First-principles data

PBEsol gives rhombohedral Ga₃VO₇ [R3m] (-1% biaxial strain in the (11-20) plane) a strain energy Es of 1.588 meV/atom and an average in-plane stress (σxx + σyy)/2 (tensile > 0) of -2.124 GPa.

r²SCAN predicts that monoclinic BeHgS₂ [Cm] (+0.75% biaxial strain in the (001) plane) has a strain energy Es of 0.740 meV/atom and an average in-plane stress (σxx + σyy)/2 (tensile > 0) of 0.802 GPa.